Calculated properties

## zincblende MgSe, Hf substitutional on Mg, sublattice concentration 1/27
PET-OMat-S (machine-learned potential) results
substitution energy: 2.3 eV